Simulation summary

With r²SCAN+rVV10, we obtain for a short-circuited Mo(110)/Hf0.5Zr0.5O2(001)/Mo(110) capacitor with a polar Pca2_1 film (10 cation planes thick, ordered alloy, bcc Mo strained to fit the film, abrupt single-domain model, polarization counted from cubic fluorite, planes counted from the interface that the polarization points away from) (remark: not checked against measurements) an out-of-plane polar off-centering of cations relative to anions in cation plane 8 of 0.29 Å and an out-of-plane polar off-centering of cations relative to anions in cation plane 9 of 0.28 Å. With r²SCAN+rVV10, we obtain for a short-circuited W(110)/Hf0.5Zr0.5O2(001)/W(110) capacitor with a polar Pca2_1 film (8 cation planes thick, ordered alloy, bcc W strained to fit the film, abrupt single-domain model, polarization counted from cubic fluorite, with 1 O added for each outermost cation at its top interface, polarized toward the top interface, planes counted from the interface that the polarization points away from) (remark: not checked against measurements) an out-of-plane polar off-centering of cations relative to anions in cation plane 8 of 0.27 Å. With r²SCAN+rVV10, we obtain for (0001)-oriented wurtzite AlN between shorted (110)-oriented tungsten electrodes (8 cation planes thick, bcc W strained to fit the film, abrupt single-domain model, polarized from bottom to top, with one N moved from the film's outermost layer into the electrode at the bottom interface, one per 42 Å², neutral cell, planes counted from the interface that the polarization points away from) (remark: not checked against measurements) an out-of-plane polar off-centering of cations relative to anions in cation plane 8 of 0.64 Å.